Calculated properties

Compound  Space group  System  Theory  Remark  Specific surface energy [J m⁻²]
TiMoFe4 intermetallic  #216  (100) face  r2SCAN meta-GGA  -  2.70
(121)-oriented CdSbAs surface  #24  -  r2SCAN+rVV10  -  0.59
magnesium zinc beryllium telluride MgZn2BeTe4  #82  (103) face  r2SCAN meta-GGA  -  0.44
B4C  Cm  (20-1) surface  r2SCAN meta-GGA  may be polar  2.90